Calculated properties

We ran r2SCAN on Ni impurity in the (111) Σ7 twist grain boundary of FCC Cu (one segregated atom for every 1.16 nm² of boundary) (remark: not checked against measurements) and found that its surface segregation energy from a substitutional site in bulk Cu, solute at its most stable site on either fracture surface (negative if bound) is 0.03 eV. When tungsten incorporated on the hafnium sublattice complexed with an oxygen self-interstitial in ordered Hf₀.₅Zr₀.₅O₂ (Pc, monoclinic) (polar orthorhombic phase, Hf and Zr in alternate (001) planes, charge -1, spin 1/2, about C1 symmetry, nucleus: O with 1 W at 1.97 Å, 1 Hf at 2.07 Å and 1 Zr at 2.28 Å, 1.97 Å from the atom with the most spin) is calculated with HSE06, the isotropic ¹⁷O HFCC is 2.59 MHz, the ¹⁷O anisotropic HFCC A_aniso (A∥ = A_iso + 2A_aniso) is -5.71 MHz, the electric quadrupole interaction constant eQV_zz/h of O-17 is -2.45 MHz, the asymmetry parameter η is 0.75, the Voronoi atomic spin population ρ is 0.040 electrons and the l = 1 component of the spin population in the atom's PAW sphere is 0.010 electrons. When tin incorporated on the yttrium sublattice in cubic yttrium oxide (charge -2, spin 1/2, on the Y site with 6 O at a mean 2.28 Å, about C3 symmetry, nucleus: O with 3 Y at 2.18 to 2.29 Å and 1 Sn at 2.39 Å, 2.39 Å from the atom with the most spin, mean of 3 alike) is calculated with HSE06 (remark: this charge is never the stable one), the ¹⁷O principal hyperfine coupling constant (smallest in magnitude) is 3.22 MHz, the principal component of A(¹⁷O) with the second-largest magnitude is 4.04 MHz, the ¹⁷O HFC principal value Aii (greatest in magnitude) is -6.93 MHz and the core-polarization contribution to the ¹⁷O isotropic hyperfine coupling constant is 2.22 MHz. When a Zn atom (neighbours O at 1.90, 1.95, 2.00 and 2.02 Å; nearest metal Zn at 3.06 Å; 2.7 Å from the defect) at an O vacancy (charge +2; the missing O was bonded to 1 In, 1 Ga and 1 Zn; nearest metals Zn at 2.7 Å, Zn at 2.7 Å, Ga at 2.8 Å, In at 3.1 Å and Ga at 3.6 Å) in amorphous mixed oxide of indium, gallium and zinc in the atomic proportions 2:1:2 is calculated with r2SCAN (remark: not checked against measurements; a learned potential made the glass; includes a lasting rearrangement of the glass; without the cell's charged background, about 0.2 eV higher per unit of positive charge; with the core hole its sign may differ), the initial-state Zn 1s core-level shift (CLS) from the mean Zn binding energy in the defect-free film is 0.06 eV and the initial-state contribution to the Zn 1s binding energy shift, referenced to the same atom with no defect present is -0.68 eV. We ran r2SCAN on an O atom (bonded to 3 In and 1 Ga at 1.89 to 2.65 Å) in amorphous In-Ga oxide (In:Ga = 2:1) (defect-free, quenched sample 8) (remark: such values missed their lab check; a learned potential made the glass) and found that its ¹⁷O quadrupolar coupling constant C_Q is 4.65 MHz and its electric field gradient asymmetry parameter is 0.26. When [GeF(H₂O)₂]⁺ in aqueous solution (trigonal pyramid, spin singlet) is calculated with ωB97M-V/SMD//B3LYP-D4 with 12 explicit outer waters, the Σq_IAO(outer H2O) is 0.42 e. When an O atom (bonded to 1 In and 3 Zn; 3.86 Å from the defect) at an O vacancy holding one H (charge +1; as H on metal; the missing O was bonded to 2 In and 2 Zn; nearest metals Zn at 2.0 Å, In at 2.2 Å, Zn at 2.3 Å, In at 2.4 Å and In at 2.8 Å) in amorphous In-Zn oxide (In:Zn = 1:5) is calculated with r2SCAN (remark: not checked against measurements; a learned potential made the glass; without the cell's charged background, about 0.2 eV higher per unit of positive charge; with the core hole its sign may differ), the initial-state O 1s core-level shift (CLS) from the mean O binding energy in the defect-free film is 0.19 eV and the initial-state contribution to the O 1s binding energy shift, referenced to the same atom with no defect present is 0.11 eV. We ran HSE06 on polar o-Hf₀.₅Zr₀.₅O₂ co-doped on the cation sublattice with Al (3.12%) and P (3.12%) (fully relaxed, single Hf₁₅Zr₁₅AlPO₆₄ SQS) and found that its orientationally averaged static dielectric constant, clamped cell is 24.4, its static dielectric constant for E ∥ a (long axis), clamped cell is 19.0, its b-axis static k value at fixed strain is 26.0 and its static k value along the polar c axis at fixed strain is 28.3.